First-principles data

| formula | case | method | remark | barrier to splitting gaseous H2 in r2SCAN [eV] | barrier to splitting adsorbed H2 in r2SCAN [eV] | transition-state energy for splitting H2 in r2SCAN [eV] | energy of H2's fragments side by side in r2SCAN [eV] |
|---|---|---|---|---|---|---|---|
| rock-salt HfN | (100)-oriented surface | r2SCAN meta-GGA | on (100), next to Hf | 0.129 | 0.27 | 0.13 | -0.82 |